Calculated properties

crystal; space group; case; method; remark; result
Nb2Mo3Si10; Fmmm; (001) surface, 11.4 Å film; HSE03; -; density of states within about 0.2 eV of the Fermi level 0.311 states/eV per atom
HgMg4SeTe4; I-4; -; DFT-PBEsol; -; volume 32.0 Å³ per atom
MgCa3Ba4; P4/mmm; V_Ca⁰ (12-fold site), calculated in a cell of 32 atoms; DFT (r2SCAN); doubtful: it relaxed to a cell whose proportions differ from the given one's by over 8%; density of states within about 0.4 eV of the Fermi level 1.331 states/eV per atom
Al6P2As3Sb; Pmm2; -; SCAN+rVV10; doubtful; mean electron effective mass 0.31 electron masses
cerium orthoniobate (001); I41/a; thickness t = 5.6 Å; DFT (r2SCAN); -; electron affinity 3.35 eV
Zr5Ru; P4/mmm; (110) surface, 9.2 Å film; hybrid DFT (HSE06); -; work function 3.87 eV
TiCsSeS2 (110); P-1; thickness t = 13.7 Å; SCAN+rVV10; -; calculated smallest direct gap 0.523 eV
Zn5HgMg2S8; P3m1; Sb_S (site 3 of 8), substituted fraction x = 1/24; DFT (r2SCAN); -; "lattice constant a 3.905 Å; lattice constant c 25.96 Å; mean distance from the doped site to its 4 nearest neighbours 2.633 Å; change in volume per atom 1.723 %"
CoAlSi; F-43m; neutral Si vacancy, 24-atom cell, from the pure elements; SevenNet-l3i5 (machine-learned potential); -; formation energy 2.89 eV
Ni4Pd; -; (100) slab, ~7 Å thick ({211} of the parent cubic lattice); PBEsol+SOC; -; work function 4.93 eV
WMoRh2O10; Pmm2; -; DFT (r2SCAN); doubtful; net magnetic moment 0.10 μB per atom
Al7P2AsSb4; R3m; Sn_Sb (site 1 of 4), substituted fraction x = 1/16; rev-vdW-DF2; doubtful: it includes the strain energy of another functional's geometry; substitution energy 0.93 eV